Simulation summary

AuSn4Se2S in P2/m, no. 10 / r²SCAN+rVV10 / Au 5d projected DOS at the Fermi level (states/eV per Au atom) 0.043 / Sn 5s projected DOS at the Fermi level (states/eV per Sn atom) 0.057 / Sn 5p projected DOS at the Fermi level (states/eV per Sn atom) 0.36 / Se 4p projected DOS at the Fermi level (states/eV per Se atom) 0.16 / S 3p projected DOS at the Fermi level (states/eV per S atom) 0.11
ScCd2Sn in P4/mmm, no. 123 / DFT (r2SCAN) / Sc 3d projected DOS at the Fermi level (states/eV per Sc atom) 0.71 / Cd 4d projected DOS at the Fermi level (states/eV per Cd atom) 0.006 / Sn 5s projected DOS at the Fermi level (states/eV per Sn atom) 0.016 / Sn 5p projected DOS at the Fermi level (states/eV per Sn atom) 0.15
AgZn6Al2 in C2/m, no. 12 / DFT (r2SCAN) / Ag 4d projected DOS at the Fermi level (states/eV per Ag atom) 0.041 / Zn 3d projected DOS at the Fermi level (states/eV per Zn atom) 0.006 / Al 3p projected DOS at the Fermi level (states/eV per Al atom) 0.33
Ba4MgZn in P4/mmm, no. 123 / DFT (r2SCAN) / Ba 5d projected DOS at the Fermi level (states/eV per Ba atom) 1.00 / Zn 3d projected DOS at the Fermi level (states/eV per Zn atom) 0.007
CoPd2Pt6 in P-6m2, no. 187 / DFT (r2SCAN) / Co 3d projected DOS at the Fermi level (states/eV per Co atom) 1.17 / Pd 4d projected DOS at the Fermi level (states/eV per Pd atom) 1.38 / Pt 5d projected DOS at the Fermi level (states/eV per Pt atom) 0.90
TaNb4Sn in C2/m / DFT (r2SCAN) / Ta 5d projected DOS at the Fermi level (states/eV per Ta atom) 0.74 / Nb 4d projected DOS at the Fermi level (states/eV per Nb atom) 1.13 / Sn 5s projected DOS at the Fermi level (states/eV per Sn atom) 0.043 / Sn 5p projected DOS at the Fermi level (states/eV per Sn atom) 0.19
Hf2ZrCo2Pd2As4 in Pm, no. 6 / DFT (r2SCAN) / Hf 5d projected DOS at the Fermi level (states/eV per Hf atom) 0.41 / Zr 4d projected DOS at the Fermi level (states/eV per Zr atom) 0.40 / Co 3d projected DOS at the Fermi level (states/eV per Co atom) 0.71 / Pd 4d projected DOS at the Fermi level (states/eV per Pd atom) 0.14 / As 4s projected DOS at the Fermi level (states/eV per As atom) 0.011 / As 4p projected DOS at the Fermi level (states/eV per As atom) 0.12
La5CoAg in C2/c, no. 15 / DFT (r2SCAN) / La 5d projected DOS at the Fermi level (states/eV per La atom) 0.87 / La 4f projected DOS at the Fermi level (states/eV per La atom) 0.093 / Co 3d projected DOS at the Fermi level (states/eV per Co atom) 0.41 / Ag 4d projected DOS at the Fermi level (states/eV per Ag atom) 0.056
Sc8Ru2Zn in Imm2, no. 44 / DFT (r2SCAN) / Sc 3d projected DOS at the Fermi level (states/eV per Sc atom) 0.83 / Ru 4d projected DOS at the Fermi level (states/eV per Ru atom) 0.31 / Zn 3d projected DOS at the Fermi level (states/eV per Zn atom) 0.015
Ti3Ag2 in I4/mmm, no. 139 / DFT (r2SCAN) / Ti 3d projected DOS at the Fermi level (states/eV per Ti atom) 0.86 / Ag 4d projected DOS at the Fermi level (states/eV per Ag atom) 0.047
Zr2IrAl3 in R-3m, no. 166 / DFT (r2SCAN) / Zr 4d projected DOS at the Fermi level (states/eV per Zr atom) 0.90 / Ir 5d projected DOS at the Fermi level (states/eV per Ir atom) 0.46 / Al 3p projected DOS at the Fermi level (states/eV per Al atom) 0.17
La3Rh2Au4 in C2/m, no. 12 / DFT (r2SCAN) / La 5d projected DOS at the Fermi level (states/eV per La atom) 0.56 / La 4f projected DOS at the Fermi level (states/eV per La atom) 0.075 / Rh 4d projected DOS at the Fermi level (states/eV per Rh atom) 0.35 / Au 5d projected DOS at the Fermi level (states/eV per Au atom) 0.058